Calculated properties

r²SCAN+rVV10 predicts that the reaction Ru(tmm)(CO)2* + H2 → Ru(tmm)(CO)2(H2) (which leaves the surface) on amorphous HfO2 with 6.7 OH per nm², carrying the product of Ru(tmm)(CO)3 → Ru(tmm)(CO)2* + CO (1.19 nm² cell) (remark: one patch of a glass that a learned potential made; the reference surface relaxed to a lower form) has a transition-state Bader charge of the reacting O atom of -1.28 e and a transition-state Bader charge of the reacting Ru atom of 0.85 e.
transition-state theory on r²SCAN+rVV10 gives the reaction MoCl5 → MoCl4* + Cl* at a full inhibitor layer of methanesulfonic acid (bound by MeSO3H → CH3SO3* + ½ H2; 5.6 per nm²), less one molecule per cell, on clean (100) surface of TiN (in-plane cell area 1.78 nm², pressure of the gas 10 Pa) (remark: not checked against measurements; each molecule is taken to wait as the bound ion; from a constrained structure, not a true saddle; with estimated vibrations) a log10 of the backward rate constant (s⁻¹) at 400 °C of 7.6.
ωB97M-V//r²SCAN+rVV10 predicts that bis(ethylcyclopentadienyl)ruthenium adsorbed on a full inhibitor layer of phenol (bound by phenol + OH* → C6H5O* + H2O; 4.1 per nm²), less one molecule per cell, on amorphous SiO₂ with 4.1 OH per 100 Å² of surface (supercell area of 1.45 nm²) (remark: not checked against measurements; one patch of a glass that a learned potential made; the slab has a lower form) has an adsorption energy for molecular (undissociated) adsorption, negative if favorable of -1.08 eV.